Computed values

crystal  space group  system  theory  remark  result  experimental value
ErPt5  P6/mmm  -  DFT-PBEsol  -  density 17.86 g/cc; average nearest-neighbor distance ⟨dNN⟩ 2.721 angstrom; cell parameter a 5.286 angstrom; unit-cell parameter c 4.390 angstrom; average nearest-neighbor distance at the 18-coordinate Er site 3.308 angstrom  -
CoPtSe4  P2/m  -  PBEsol+DMFT  -  maximum PM-phase persistent d-shell moment 0.054 μ_B; largest unscreened (instantaneous) d-shell local moment 1.340 μ_B; m*/m_band 1.122  -
Ru4Zn2GaGe  P4/mmm  -  DFT-PBEsol  -  density of states within about 0.2 eV of the Fermi energy 1.068 states/eV per atom; isotropic shear modulus μ (Hill approximation) 97.62 GPa; modulus of elasticity (Hill average) 256.1 GPa; elastic tensor component C11 381.3 GPa; elastic tensor component C12 115.9 GPa; elastic tensor component C13 184.8 GPa  -
HfZr2N  Immm  -  DFT-PBEsol  without LO-TO splitting  highest optical phonon frequency at Γ 569 cm⁻¹  -
ZrCo3B  Pm-3m  lattice fixed to that of ZrRh3B  DFT-HSE06  -  density of states within about 0.2 eV of the Fermi energy 0.549 states/eV per atom; spin polarization near the Fermi level -45.10 %; maximum local spin moment 1.949 μ_B  -
Na2LaBiSe4  P2/m  -  B3PW91  -  mean atomic volume 28.1 Å³ per atom  -
CuScBiCrO6  Cm  -  r2SCAN+rVV10  -  E_f -2.03 eV/atom  -
MgHfIrZn  F-43m  -  DFT-PBEsol  -  E_f -0.46 eV/atom  -
YTi2Al9  P-3m1  -  DFT-PBEsol  -  compression modulus 100 GPa  -
CsIrTe2  P63/mmc  -  DFT-HSE06  -  calculated band gap 1.55 eV  -
HfZr2GeO8  Cmm2  -  DFT-r2SCAN  -  density 6.548 g/cc; average nearest-neighbor distance ⟨dNN⟩ 1.985 angstrom; cell parameter a 6.700 angstrom; b-axis length 6.716 angstrom; unit-cell parameter c 6.330 angstrom; average nearest-neighbor distance at the 6-coordinate Zr site 2.101 angstrom  -
ordered LiAlSi0.5Ge0.5  P-4m2  -  DFT (LDA)  -  mean atomic volume 16.8 Å³ per atom  -
Li2PbGeS3Se  Cm  +1% biaxial strain parallel to (010)  DFT-PBEsol  -  strain energy 0.943 meV per atom; average of the two in-plane principal stresses (tension taken as positive) 0.707 GPa  -
ordered Rb0.5K0.5SbS2  C2  +1.6% biaxial strain parallel to (001)  DFT-r2SCAN  -  mean atomic volume 32.4 Å³ per atom  -
ordered Ta0.5Nb0.5Co3Al2  I4/mmm  -  TM  -  calculated band gap 0.00 eV  -
InGa4BAs6  P3m1  -  GFN1-xTB (tight binding)  -  mean atomic volume 22.3 Å³ per atom  -
InAl4N2As3  I-4m2  -  WC  doubtful: it includes the strain energy of another functional's geometry  E_f -0.50 eV/atom  -
CuAl2-type iron digermanide  -  under uniaxial strain of -2.4% in the [001] direction, other dimensions fixed  DFT-PBEsol  -  lowest Γ-point phonon frequency excluding acoustic modes (imaginary reported as negative) 154.4 cm⁻¹  -
Mg6Pd2Zn  P-3m1  -  WC  -  density of states within about 0.2 eV of the Fermi energy 0.300 states/eV per atom  -
ordered CdS0.75Se0.25  Cm  -  HSEsol  -  calculated band gap 1.79 eV  -
Y4MnFeZn2C2  I4/mmm  -  HSEsol  doubtful  mean atomic volume 19.0 Å³ per atom  -
MgCu2SiS4  I-42m  -  mBEEF  -  E_f -0.81 eV/atom  -
W2Ru3PtNi2  Fmmm  -  optB86b-vdW  -  density of states within about 0.4 eV of the Fermi energy 0.803 states/eV per atom  -
YSc2In3S6  C2/m  -  r2SCAN+rVV10  doubtful  average electron effective mass 0.94 m0  -
Hf3ScP4  P3m1  -  DFT-PBEsol  -  mean atomic volume 17.7 Å³ per atom  -
Pd2InF8  C2/m  +1% uniaxial strain along [010], other dimensions held  DFT-HSE06  -  density of states within about 0.4 eV of the Fermi energy 0.109 states/eV per atom; strain energy 0.660 meV per atom; uniaxial normal stress (compression negative) 1.488 GPa  -
Zr3W2AlC2  P3m1  -  DFT (LDA)  -  density of states within about 0.2 eV of the Fermi energy 0.756 states/eV per atom  -
scandium phosphide  P63/mmc  -  DFT-r2SCAN  -  density 3.294 g/cc; average nearest-neighbor distance ⟨dNN⟩ 2.663 angstrom; cell parameter a 3.748 angstrom; unit-cell parameter c 12.59 angstrom; average nearest-neighbor distance at the 6-coordinate Sc site 2.676 angstrom  ScP (NaCl type, Fm-3m): density = 3.365 g/cm³ (powder, x-ray density)
LaLuCu2O4  P-3m1  -  r2SCAN+rVV10  -  calculated min. direct gap 2.853 eV  -
Na3Ag3Sb2  R-3m  -  DFT-PBEsol  -  E_f -0.24 eV/atom  -
TiNbGa6  P4/mmm  lattice fixed to that of TiNbAl6  DFT-HSE06  -  density of states within about 0.2 eV of the Fermi energy 0.197 states/eV per atom  -
InAuNiSn  P3m1  -  DFT-r2SCAN  -  resistivity ρ at 300 K 8.9 μΩ-cm  -